Calculated properties

With PBEsol + Landauer transport, we obtain for the C54 TiSi2 (113) twin boundary with Mn substituting for Ti (1.4 nm⁻² solute, setting a < b < c) (remark: the same calculation in r2SCAN missed its lab check on pure metals' clean boundaries; what a magnetic solute adds depends strongly on the functional; the functionals differ on the solute's moment; may not be converged; its magnetic state is unsure) a solute contribution to the specific grain boundary resistance of 0.24 fΩ m², a specific resistance of 1.90 fΩ m², a R̄ of 53.2 % and a Landauer conductance per unit area of 0.2807 ×10¹⁵ S/m². With r2SCAN+rVV10//rev-vdW-DF2, we obtain for Ru(chd) adsorbed on Ru(10-15) precovered with 11.8 O per nm² (1.35 nm² cell, chd: 1,3-cyclohexadiene) (remark: the same calculation in rev-vdW-DF2 missed its lab check on clean surfaces; the layer rearranges into a higher form than its reference, and a lower one may exist; the search may have missed a lower arrangement of the layer; it binds differently on the clean surface) an adsorption energy penalty vs. the clean surface (positive = weaker binding) of 1.50 eV. Calculations on an In atom (neighbours O at 2.05, 2.08, 2.12, 2.18 and 2.21 Å; nearest metal In at 3.03 Å; 2.67 Å from the defect) at interstitial H (charge +1; as a hydroxyl; nearest metals In at 2.6 Å, In at 2.7 Å, In at 2.7 Å, Zn at 2.9 Å and Ga at 2.9 Å) in amorphous indium gallium zinc oxide with an atomic ratio of In:Ga:Zn = 5:1:6 with LAK ΔSCF on r2SCAN geometries (remark: not checked against measurements; a learned potential made the glass; includes a lasting rearrangement of the glass; without the cell's charged background, about 0.2 eV higher per unit of positive charge) yield a XPS chemical shift ΔE_b of the In 3d level relative to its mean in the defect-free film of -0.06 eV. Calculations on the reaction Ta-N + CH3OH → Ta-OCH3 + H-N of one molecule with one Ta-N bond in vitreous Ta3N5 (one 2.11 Å bond, chosen for its low-lying saddle point, between the attacked Ta (bonded to 6 N) and the leaving N (bonded to 4 Ta, at 95°, 119° and 148° to the bond)) with PBE0-D3(BJ) on r2SCAN+rVV10 geometries (remark: a learned potential made the glass; the attacked bond doesn't fully break) yield a computed E_g (Γ point, TS) of 2.76 eV and a computed Γ–Γ gap of the periodic cell in the product configuration of 2.73 eV. Calculations on one impact of a neutral 25 eV Ar atom on bare amorphous InGaZnO4 (incident along the normal, on a line that passes 0.86 Å from O 2.0 Å below the top and 1.02 Å from Zn 2.0 Å below the top, slab at 0 K, at the moment of the greatest force on the projectile) with PBEsol on r2SCAN geometries (remark: not checked against measurements; one trajectory, not a mean; a learned potential made the glass) yield a potential energy relative to the slab at rest and the projectile at infinity of 13.47 eV. Calculations on BAs:S (F-43m, [S] = 1.1×10²¹ cm⁻³, 3.12% of the As sublattice) (periodic dopants in charge state q = 0, undoped lattice parameters from r2SCAN, w/o SOC) with TASK on r2SCAN geometries (remark: not checked against measurements) yield a doping-induced energy shift of the bottom level of the split CB edge manifold of -0.144 eV, a spectral weight of the lowest sublevel of the split CBM of 71 %, a doping-induced shift of the second-lowest level of the split conduction band edge of -0.067 eV and an unfolding weight of the second CBM sublevel in order of increasing energy of 25 %. Calculations on Si-doped AlN (P63mc, 1.39% of Al sites substituted, 6.7×10²⁰ cm⁻³) (supercell with periodic neutral dopants, lattice constants from r2SCAN for the undoped host, m site, no spin-orbit) with LAK on r2SCAN geometries (remark: not checked against measurements; another form is close in energy, and other methods may prefer it) yield a conduction band velocity renormalization v/v_undoped at the nominal Fermi level for one electron per dopant (corrected for Brillouin-zone folding) of 0.97, a fraction of spectral weight remaining in the unfolded conduction band at the one-electron-per-dopant filling level of 94 %, a Si character of the CB (at E_F for 1 e⁻ per dopant) of 2.2 % and a site-projected conduction-band weight (replaced atom, before doping, at the level reached with one electron per dopant) of 0.7 %. With r2SCAN on HSE06 geometries, we obtain for the Rh_Ti defect in rutile (titanium dioxide) (charge +1, spin 1, about Cs symmetry, nucleus: O with 1 Rh at 1.82 Å and 2 Ti at 2.15 to 2.16 Å, 1.82 Å from the atom with the most spin) a ¹⁷O C_Q of -4.03 MHz and a Voronoi spin population of the atom of 0.387 electrons. With rev-vdW-DF2, we obtain for the band of the Mo-Cl stretch of Cl bonded to Mo (one mode per cell) at the reacting site after the step MoO2Cl2 → MoO2Cl* + Cl* on clean germanium (100) surface with p(2×2) dimer buckling (1.3 nm² surface cell) (remark: not checked against measurements; the product may have lower forms) an I_IR per cell (E ⊥ surface) of 39 km/mol. With r2SCAN meta-GGA, we obtain for a Si dangling bond (backed by three Si) near the interface of Al2O3 on Si(001) (0.5 Å into the Si from interface 2, the lower (001) face of Si against Al2O3, total charge 0, reaction: Si-H + H2O → Si-OH + H2) (remark: one path at one site in one model; not checked against measurements) a transition-state energy relative to the isolated neutral passivated site and gas-phase H2O of 1.38 eV and an E_FS relative to isolated neutral passivated site + H2O(g) of -0.76 eV. With ωB97M-V/C-PCM//B3LYP-D4, we obtain for Si-N bond breaking by 2 HF (aqueous, Si3N4 cluster model Si(NHSiH3)(NH2)2-NHSiH3) (associative route in 1 M pre-associated etchant with 3 extra explicit solvent waters) (remark: this method missed its lab check) a Gibbs free energy of association of the separated reactants into the reactant complex at 25 °C of -6.3 kJ/mol, a ΔG‡(TS1) vs. separated reactants (Si–F formation + H transfer, 25 °C) of 14.1 kJ/mol, a G(first intermediate, adduct) − G(separated reactants) at 25 °C of -39.1 kJ/mol, a ΔG(TS2, 2 H transfers) vs. separated reactants at 25 °C of -36.0 kJ/mol, a Gibbs free energy of the second intermediate (adduct) relative to the separated reactants at 25 °C of -69.3 kJ/mol and a free-energy change at 25 °C on going from the isolated reactants to the third transition state (formation of the Si-F bond) of -29.5 kJ/mol. With harmonic transition-state theory on rev-vdW-DF2, we obtain for the reaction Si2H6* → SiH3SiH2* + H* on Co/Si-terminated CoSi(100) precovered with 3.4 CH2CHCH2 per nm² (1.17 nm² cell) (remark: this method missed its lab check on clean surfaces' barriers; the layer rearranges into a higher form than its reference, and a lower one may exist) a log10 k_b (s⁻¹ per site, unit coverages) at 300 °C of 12.8 and a log10(reaction probability per collision from the gas) at 300 °C, site blocking by the layer ignored of 0.0.